Simulation summary

| compound | space group | functional | remark | maximum directional electron effective mass [m0] | hole effective mass in the heaviest direction [m0] |
|---|---|---|---|---|---|
| Sr2Ac3N3H4 | I4/mmm, no. 139 | r²SCAN | or more | 50 | 50 |